r2SCAN molecular dynamics predicts that a knocked-on arsenic atom in GaAs (gallium(III) arsenide) (F-43m) (PKA bonded to 4 Ga, 144-atom supercell, T = 0 K, recoil about 3° off [111] and 68° from the direction to a bonded neighbor, impact parameter 2.1 Å with the Ga atom 4.2 Å ahead, single trajectory at a PKA energy of 11.9 eV) has a time of the highest potential energy of 170.1 fs, a distance of the struck atom from its site (at the highest potential energy) of 3.91 Å, a closest As-As approach in the cell of 2.34 Å, a closest As-Ga approach in the cell of 2.22 Å and a closest Ga-Ga approach in the cell of 2.43 Å. r2SCAN molecular dynamics predicts that a knocked-on oxygen atom in HfO2 (hafnium dioxide) (monoclinic baddeleyite structure, axes a < b < c, β = 99°, bonded to 3 Hf, 192-atom cell at 0 K, kicked about 3° off the line of one of its bonds, away from that neighbour, 33° from pointing at a bonded neighbour, 112° from the c axis, on a line that passes 1.0 Å from the O atom 2.3 Å ahead, one trajectory after a recoil of 29.7 eV) has a time of the highest potential energy of 80.0 fs, a distance of the struck atom from its site (at the highest potential energy) of 3.76 Å, a closest Hf-Hf approach in the cell of 2.98 Å, a closest Hf-O approach in the cell of 1.39 Å and a closest O-O approach in the cell of 1.43 Å. r2SCAN molecular dynamics predicts that a knocked-on magnesium atom in MgO (magnesia) (Fm-3m) (PKA coordinated by 6 O, 184-atom supercell, 0 K, recoil direction [-0.1 0.11 -1], 8° from the direction to a bonded neighbor, impact parameter 0.3 Å with the O atom 2.1 Å ahead, single trajectory, PKA energy 97.2 eV) has a time of the highest potential energy of 62.5 fs, a distance of the struck atom from its site (at the highest potential energy) of 3.63 Å, a closest Mg-Mg approach in the cell of 1.75 Å, a closest Mg-O approach in the cell of 0.99 Å and a closest O-O approach in the cell of 1.24 Å. r2SCAN molecular dynamics gives a recoiling Si atom in Si (Fd-3m) (bonded to 4 Si, 144-atom cell at 0 K, kicked about 3° off [110], 37° from pointing at a bonded neighbour, on a line that passes 0.2 Å from the Si atom 3.8 Å ahead, one trajectory after a recoil of 14.3 eV) a time of the highest potential energy of 90.3 fs, a distance of the struck atom from its site (at the highest potential energy) of 3.63 Å and a closest Si-Si approach in the cell of 1.81 Å.